| compound | space group | functional | remark | hole conductivity effective mass (directional harmonic mean) [m_e] |
|---|---|---|---|---|
| YScGaN3 | I4mm | PBEsol | doubtful | 0.397 |
| In3Al4P5As2 | Cm | PBE | - | 0.389 |